Calculations on the (112̄0) BaTlAs surface (P3m1, trigonal) (thickness t = 6.9 Å) with r2SCAN+D4 yield a valence band maximum below the vacuum level of 3.35 eV.
With LDA, we obtain for the (1 0 0) HfZrN₂O surface (I4mm, tetragonal) (thickness t = 8.0 Å) a valence band maximum below the vacuum level of 5.10 eV.
Calculations on the (001) surface of RbSb (P212121) (19.1 Å film) with HSE06 yield a valence band maximum below the vacuum level of 2.44 eV.
Calculations on the (1 0 0) Cs₂NiH₄ surface (I4/mmm, tetragonal) (thickness t = 12.2 Å) with MS0 yield a valence band maximum below the vacuum level of 2.81 eV.
Calculations on the (101̄1) SrTa₂O₆ surface (P3̄1m, trigonal) (thickness t = 10.4 Å) with HSE06 yield a valence band maximum below the vacuum level of 8.17 eV.
Calculations on a sheet of WMo2S4Te2 (Cm) (2 layers) with rev-vdW-DF2 yield a valence band maximum below the vacuum level of 5.11 eV.
With PBEsol, we obtain for an isolated sheet of ordered ZrS₁.₅Se₀.₅ a valence band maximum below the vacuum level of 6.02 eV.
Calculations on the (0 1 0) PbCd₃Se₂Te₂ surface (Amm2, orthorhombic) (thickness t = 15.1 Å) with SCAN yield a valence band maximum below the vacuum level of 5.35 eV.
With MS-PBEl, we obtain for the (1 0 0) layered antiperovskite Na₄OI₂ surface (thickness t = 11.6 Å) a valence band maximum below the vacuum level of 4.26 eV.
With HISS, we obtain for the (10-10) surface of Fr2ThI6 (P-3m1) (7.3 Å film) a valence band maximum below the vacuum level of 6.55 eV.
With LDA, we obtain for an isolated sheet of Mg₂Ga₂S₂Se₃ (P3̄m1, trigonal) (2L) a valence band maximum below the vacuum level of 5.11 eV.
Calculations on the (0 1 0) Li₂O surface (Pnma, orthorhombic) (thickness t = 4.6 Å) with PBEsol yield a valence band maximum below the vacuum level of 3.83 eV.
With PBEsol, we obtain for the (1 0 0) CaBiO₂I surface (I4mm, tetragonal) (thickness t = 6.0 Å) a valence band maximum below the vacuum level of 4.10 eV.
Calculations on the (1 0 0) SrMoO₄ surface (Cmcm, orthorhombic) (thickness t = 11.4 Å) with TASK yield a valence band maximum below the vacuum level of 7.68 eV.
Calculations on a neutral V_{O} center (next to 1 Pt and 2 Sn) in a sheet of SnPt₂O₆ (cell size N_atoms = 27) with PBEsol (remark: doubtful) yield a valence band maximum below the vacuum level of 6.72 eV.
Calculations on the (0 1 0) Tl₃Cd₂I₇ surface (Pbam, orthorhombic) (thickness t = 14.7 Å) with TASK yield a valence band maximum below the vacuum level of 6.13 eV.
With HSE06, we obtain for the (1 0 1) tetragonal HfO₂ surface (thickness t = 8.8 Å) a valence band maximum below the vacuum level of 7.74 eV.
With r2SCAN, we obtain for an Y_{Sc} center in a sheet of ScInS₃ (1 out of 4) (remark: doubtful) a valence band maximum below the vacuum level of 6.78 eV.
With r2SCAN, we obtain for the (112̄0) FrZnAs surface (P6̄m2, hexagonal) (thickness t = 8.5 Å) a valence band maximum below the vacuum level of 3.28 eV.
Calculations on an isolated sheet of Hf₂SnSe₆ (P3̄1m, trigonal) (layer number N = 1) with HSE12 yield a valence band maximum below the vacuum level of 6.54 eV.
With PBEsol, we obtain for the (1 0 0) InMnF₃ surface (C2/m, monoclinic) (thickness t = 16.2 Å) (remark: not the ground state) a valence band maximum below the vacuum level of 4.20 eV.
Calculations on the (112̄0) ordered Ga₀.₆Al₀.₄P₀.₈Sb₀.₂ surface (R3m, rhombohedral) (thickness t = 3.9 Å) with LDA yield a valence band maximum below the vacuum level of 5.70 eV.
With rev-vdW-DF2, we obtain for an isolated sheet of ordered MoSe₁.₈Te₀.₂ (Cm, monoclinic) (2L) (remark: doubtful) a valence band maximum below the vacuum level of 5.49 eV.
Calculations on a neutral V_{O} center in a sheet of ScOBr (cell size N_atoms = 24) with LDA yield a valence band maximum below the vacuum level of 5.52 eV.
Calculations on an isolated sheet of In₆TeS₂Se₃ (Cm, monoclinic) (layer number N = 1) with HSE06+D3(BJ) (remark: doubtful) yield a valence band maximum below the vacuum level of 6.27 eV.
Calculations on the (0 0 1) GeO₂ surface (Pnma, orthorhombic) (thickness t = 12.2 Å) with EV93 yield a valence band maximum below the vacuum level of 6.69 eV.
Calculations on the (1 0 0) KCaAs surface (P4/nmm, tetragonal) (thickness t = 7.6 Å) with TASK yield a valence band maximum below the vacuum level of 3.25 eV.
With HSE06, we obtain for the (1 0 0) ScTaO₄ surface (Pmn2₁, orthorhombic) (thickness t = 7.8 Å) a valence band maximum below the vacuum level of 8.44 eV.
Calculations on the (1 0 0) Cu₂SiSe₃ surface (Imm2, orthorhombic) (thickness t = 11.7 Å) with LDA yield a valence band maximum below the vacuum level of 5.14 eV.
Calculations on the (0 1 0) FeAs₄ surface (C2/m, monoclinic) (thickness t = 11.2 Å) with r2SCAN yield a valence band maximum below the vacuum level of 5.03 eV.
Calculations on the (1 0 0) FrGaSSe surface (P1̄, triclinic) (thickness t = 16.6 Å) with PBEsol yield a valence band maximum below the vacuum level of 5.20 eV.
Calculations on the (10-11) surface of Na2Li2PbSb2 (R-3m) (8.4 Å film) with HSE06 yield a valence band maximum below the vacuum level of 3.98 eV.